Computed values

| Crystal | Symmetry | Method | Ta–neighbour distance averaged over the 5 closest atoms [Å] |
|---|---|---|---|
| V4TiTaHf2Ge4 | Amm2 | DFT-r2SCAN | 2.675 |